DFT results

defect chalcopyrite MnGa2S4, bands: r2scan, kelvin: 600; r2SCAN+DMFT on the frontier bands at 600 K; instantaneous m_loc along one axis (DMFT, frontier bands): 4.99 μ_B
ScMgTl [P63/mmc]; Eliashberg theory (on r2SCAN's linear response, with PBEsol's spin-orbit correction); electronic heat capacity coefficient calculated with r2SCAN, after any correction for spin-orbit interaction: 1.33 mJ/(mol K²); r2SCAN superconducting critical temperature from the anisotropic Eliashberg equations with any spin–orbit coupling (SOC) correction applied: 0.0 K; electron-phonon coupling constant: 0.10; isotropic Eliashberg Tc: 0.0 K; product λ⟨ω²⟩ of EPC constant and mean square phonon frequency in r2SCAN, with any SOC correction: 39 meV²; α²F-weighted log-average phonon energy from r2SCAN, including any correction for SOC: 15.4 meV
GeSiTe3 [P-31m]; hybrid DFT (HSE06); net magnetization: 0.0 μB/atom
(100) Rh4ZnSi2 surface [P4/mmm]; DFT (r2SCAN); surface energy σ: 1.9 J m-2